* Sr2LaMoO6 [P21/c]: r2SCAN+U m_h* along b 4.3 mₑ, hole effective mass at 3° from the a axis 4.6 mₑ